Calculated properties

Crystal; Symmetry; Functional; Optical absorption per unit volume of a small spherical particle in water between 400 and 700 nm [μm²/μm³]; Optical absorption per unit volume of a small spherical particle in water between 700 and 1350 nm [μm²/μm³]
La3Rh7Ir2; R-3m; DFT (r2SCAN); 12; 3.3
Mg8CuAu2; Immm; DFT (r2SCAN); 11; 4.0
ZrNbAl6; P4/mmm; DFT (r2SCAN); 7.8; 3.7
D022 Pd3In; -; DFT (r2SCAN); 20; 5.1
YAu3Zn2; P63/mmc; DFT (r2SCAN); 22; 3.6
Ta2CTe2; P-3m1; r²SCAN+rVV10; 12; 4.4
AgNi2Te3; P-3m1; DFT (r2SCAN); 19; 3.8
Sr4Au3Ge; Pmm2; DFT (r2SCAN); 28; 9.4
NbRh6Ga5; Immm; DFT (r2SCAN); 11; 4.7
Mg2NiAu; P4/mmm; DFT (r2SCAN); 14; 5.1
BaIrZnIn2; P4/mmm; DFT (r2SCAN); 11; 3.9
BaRu4Ge4; I4/m; DFT (r2SCAN); 14; 4.6
Ba7Bi2SbO2; I4/mmm; r²SCAN+rVV10; 11; 4.3
MgIr2Zn; C2/m; DFT (r2SCAN); 13; 5.8
cubic Laves phase ScNi2; -; DFT (r2SCAN); 17; 3.3
MgAgGa4; P2/m; DFT (r2SCAN); 5.5; 1.5
BaIn; I4/mmm; DFT (r2SCAN); 23; 6.5
CaEuPd4Tl2; P-6m2; DFT (r2SCAN); 28; 5.4
CaRhAg; Imma; DFT (r2SCAN); 20; 4.8
SrRhBi2; Immm; r²SCAN+rVV10; 19; 7.4
Zr3InC2; P63/mmc; DFT (r2SCAN); 15; 6.3
SrLaI4; C2/c; r²SCAN+rVV10; 4.7; 5.5
Ta2NiRh; P4mm; DFT (r2SCAN); 10; 4.2
ScPd4Sn; C2/m; DFT (r2SCAN); 16; 7.0
Cu6ZnAl5; Immm; DFT (r2SCAN); 8.0; 3.4
calcium monocarbide; C2/m; r²SCAN+rVV10; 42; 13
Ba2LaZn6; P6/mmm; DFT (r2SCAN); 34; 4.8
Mg4Ir2In5; P2/m; DFT (r2SCAN); 14; 3.0
YAgIn; P63/mmc; DFT (r2SCAN); 24; 7.1
RbMg4Mn6O15; Im-3m; r²SCAN+U; 5.4; 19
ZrCu3Ga; P21/m; DFT (r2SCAN); 16; 4.9
palladium monosilicide; P4/nmm; DFT (r2SCAN); 11; 6.5